Calculated properties

- CSe2 [Cmce], (100) surface: r2SCAN+rVV10 VBM depth below vacuum 6.05 eV
- HgZn2SbI3 [Pmm2, #25], (100) surface plane, alternative slab cut: r2SCAN+rVV10 specific surface energy 0.25 J m⁻²